{"compound": "tetragonal HfO2:La,W (P42/nmc, 6.25% La and 3.12% W relative to all cations)", "system": "stress-free, one quasi-random Hf29La2WO64 cell", "method": "r2SCAN+rVV10", "remark": "the tetragonal cell is distorted, and is tetragonal only on average", "mean Bader charge of Hf [e]": 2.74, "mean Bader charge of W [e]": 3.10, "mean Bader charge of O [e]": -1.36}
{"compound": "Hf0.5Zr0.5O2 in the monoclinic P21/c phase, anion-doped with S on 1.56% of anion sites", "system": "stress-free, one quasi-random Hf16Zr16O63S cell", "method": "r2SCAN+rVV10", "mean Bader charge of Hf [e]": 2.71, "mean Bader charge of Zr [e]": 2.68, "mean Bader charge of O [e]": -1.35, "mean Bader charge of S [e]": -1.16}